Calculated properties

| Formula | System | Theory | Remark | Lowest-energy removal cost among the sites examined, any ligands taken off the surface [eV] |
|---|---|---|---|---|
| AlN(0001) surface precovered with 3/4 ML OH and 1/4 ML H2O atop Al, with 4.0 HF per nm² then adsorbed | removal of one surface atom as AlF3(g), lateral cell area of 1.00 nm² | RPBE//r2SCAN+rVV10 | not checked against measurements; a rebuilt layer, which a real surface needn't reach; an upper bound; the polar slab has an unscreened field; the starting surface has a lower form | 4.53 |
| fluorinated MgO(111) holding 13.1 bridging F and 8.7 adsorbed HF, both per nm² | removal of one surface atom as MgF2(g), lateral cell area of 0.92 nm² | HSE06//r2SCAN+rVV10 | not checked against measurements; a rebuilt layer, which a real surface needn't reach; an upper bound | 4.57 |
| Br-covered Pd(111) at a coverage of 3.8 Br atoms/nm², starting from the clean surface | removal of one surface atom as Pd(g), lateral cell area of 0.79 nm² | rev-vdW-DF2//r2SCAN+rVV10 | not checked against measurements; an upper bound; its electronic state is in doubt; r2SCAN+rVV10's magnetism here may be an artefact | 4.75 |
| initially bare Au(100), after adsorbing 3.0 F per nm² | removal of one surface atom as AuF(g), 1.34 nm² cell | r2SCAN+rVV10 | not checked against measurements; an upper bound | 4.11 |